{"formula": "Pb2Cd3SeTe4", "sg": "Cm", "xc": "r2SCAN", "directional harmonic mean hole mass ⟨1/mh*⟩⁻¹ [m0]": 1.051}
{"formula": "DyRuNi", "sg": "Imma", "case": "-3.6% biaxial strain in the (100) plane", "xc": "PBEsol", "cell length a [angstrom]": 5.214, "lattice constant b [angstrom]": 4.902, "lattice parameter c [angstrom]": 7.176, "calculated density [g/cm3]": 11.67, "mean NN distance [angstrom]": 2.634, "minimum first-shell distance around Ni [angstrom]": 2.451}
{"formula": "Mg2Co5O7", "sg": "Imm2", "xc": "PBEsol", "DOS within ~0.4 eV of EF [states/eV per atom]": 0.798, "spin polarization near EF [%]": -64.45, "highest spin moment of any atom [μB]": 2.537}
{"formula": "BaAl2NbO6", "sg": "I-42m", "case": "2 GPa", "xc": "PBEsol", "volume [Å^3/atom]": 10}
{"formula": "Tl2PBi", "sg": "I-42d", "xc": "SCAN+rVV10", "DOS within ~0.2 eV of EF [states/eV per atom]": 0.122}
{"formula": "La4ZnNi3O10", "sg": "P-1", "xc": "PET-OMat-S (machine-learned potential)", "volume [Å^3/atom]": 13}
{"formula": "Au7Zn2", "sg": "P-31m", "case": "cell parameters taken from Au7Ni2", "xc": "PBEsol", "DOS within ~0.2 eV of EF [states/eV per atom]": 0.305}
{"formula": "RbRuTe2", "sg": "C2/c", "case": "at 1.5 GPa", "xc": "r2SCAN", "volume [Å^3/atom]": 32}
{"formula": "Zn4InAlO7", "sg": "P63/mmc", "case": "-0.8% uniaxial strain along [1-100]", "xc": "HSE06@PBE", "calculated minimum direct band gap [eV]": 3.078}
{"formula": "6H-ZnS", "sg": "P63mc", "case": "+3% uniaxial strain along [11-20]", "xc": "HSE06", "cell length a [angstrom]": 3.826, "lattice parameter c [angstrom]": 18.69, "calculated density [g/cm3]": 4.017, "mean NN distance [angstrom]": 2.348, "minimum first-shell distance around S [angstrom]": 2.348, "maximum distance from S to its first-shell neighbors [angstrom]": 2.366, "experiment": "unstrained ZnS (6H, P63mc): a = 3.821, c = 18.73 Å, density = 4.099 g/cm³"}
{"formula": "CrPt2Cd", "sg": "P4/mmm", "case": "-1.2% uniaxial strain parallel to [110]", "xc": "MACE-MPA-0 (machine-learned potential)", "volume [Å^3/atom]": 16}
{"formula": "Fe3Pt2Pd3", "sg": "P-4m2", "case": "biaxially strained by +3% in the (001) plane", "xc": "r2SCAN", "net magnetization [μ_B/atom]": 1.4}
{"formula": "YMn3Ni2", "sg": "P6/mmm", "xc": "PBEsol", "remark": "not the ground state", "calculated Eg [eV]": 0.0}
{"formula": "ZrMo2O8", "sg": "C2/m", "case": "+0.8% uniaxial strain parallel to [001]", "xc": "vdW-DF-cx", "conduction-band effective mass [m0]": 0.97}
{"formula": "LiHTe", "sg": "Pmc21", "xc": "PBEsol", "remark": "doubtful", "conduction-band effective mass [m0]": 0.49}
{"formula": "Li2PbGeS3Se", "sg": "Cmc21", "case": "Cm order with 39% unlike pairs", "xc": "PBEsol", "calculated Eg [eV]": 1.9}
{"formula": "BaCdCu2P2", "sg": "P-3m1", "case": "cell parameters taken from BaMgCu2P2", "xc": "rSCAN", "DOS within ~0.2 eV of EF [states/eV per atom]": 0.091}
{"formula": "SiP2O6F2", "sg": "P-3", "xc": "HSE06+D3", "calculated Eg [eV]": 8.6}
{"formula": "InSbSe4", "sg": "P1", "xc": "r²SCAN+D3(BJ)", "calculated Eg [eV]": 0.0}
{"formula": "Fe6AlSn", "sg": "P4/mmm", "xc": "AM05", "DOS within ~0.2 eV of EF [states/eV per atom]": 0.812, "spin polarization near EF [%]": -36.21, "highest spin moment of any atom [μB]": 2.614}
{"formula": "LiZr4TiGe4", "sg": "P4/m", "xc": "r2SCAN", "DOS within ~0.2 eV of EF [states/eV per atom]": 0.444, "Hill-averaged shear modulus GH [GPa]": 84.54, "polycrystalline Young's modulus (Hill) [GPa]": 205.4, "C11 [GPa]": 214.7, "C12 [GPa]": 53.46, "C13 [GPa]": 83.60}
{"formula": "Ca2OS", "sg": "Pmmn", "xc": "CHGNet 0.3.0 (machine-learned potential)", "remark": "without LO-TO splitting", "highest phonon wavenumber at q = 0 (without LO–TO splitting) [1/cm]": 359}
{"formula": "TiVSi", "sg": "P4/nmm", "xc": "MS-B86bl", "volume [Å^3/atom]": 15}
{"formula": "C10H14O4Pt", "sg": "P-1", "case": "at 2 GPa", "xc": "rVV10", "lowest q = 0 optical phonon frequency ν_opt (minus sign if imaginary) [1/cm]": 43.83}
{"formula": "BaNiPdP4", "sg": "I-4m2", "case": "-1% uniaxial strain parallel to [100]", "xc": "HSEsol", "volume [Å^3/atom]": 18}
{"formula": "Ti3MoRu2", "sg": "P4/mmm", "xc": "LDA", "DOS within ~0.2 eV of EF [states/eV per atom]": 0.657}
{"formula": "Zr3Ta5Si8", "sg": "Pm", "xc": "r2SCAN", "average nearest-neighbor distance at the 7-coordinate Ta site [angstrom]": 2.671}
{"formula": "K2TeBrCl5", "sg": "I4mm", "case": "-2.4% uniaxial strain along [100]", "xc": "r2SCAN", "lattice parameter c [angstrom]": 10.52, "calculated density [g/cm3]": 2.854, "mean NN distance [angstrom]": 2.781, "minimum first-shell distance around Br [angstrom]": 2.696, "maximum distance from Br to its first-shell neighbors [angstrom]": 2.696, "mean ε_trans [%]": 0.682}
{"formula": "Al5PtPd2", "sg": "I4/mmm", "xc": "optPBE-vdW", "enthalpy of formation [eV per atom]": -0.6}
{"formula": "L12 TiPd3", "sg": "Pm-3m", "case": "biaxially strained by +1.2% in the (111) plane", "xc": "MEAM (force field)", "lowest q = 0 optical phonon frequency ν_opt (minus sign if imaginary) [1/cm]": 126.5}
{"formula": "Pd3Zn2In", "sg": "P4/mmm", "xc": "PET-MAD-S 1.6 (machine-learned potential)", "remark": "without LO-TO splitting", "highest phonon wavenumber at q = 0 (without LO–TO splitting) [1/cm]": 190}
{"formula": "Ba2InO3Br", "sg": "P4/nmm", "xc": "PBEsol", "θD from the mean sound velocity [K]": 279.3}